Simulation summary

## tetragonal Hf2 N5 Nb2 Zr1 in No. 107
PET-MAD-S 1.6 (machine-learned potential) results
remark: without LO-TO splitting
highest Γ-point phonon frequency: 569 1/cm

## trigonal Al1 Ga1 P2 in No. 156, +1% [0001] uniaxial strain, lateral dimensions fixed
DFT-r2SCAN results
average distance from each atom to its closest neighbor: 2.370 Å
distance from phosphorus to the closest atom in its first coordination shell: 2.368 Å
longest P–X distance (X = first-shell neighbor): 2.397 Å